First-principles data

Task: estimate the r²SCAN result for the (10-15)[1-210] symmetric tilt grain boundary in hcp Re (remark: may depend on the cell's size).
Answer: minimum Re-Re distance 2.49 Å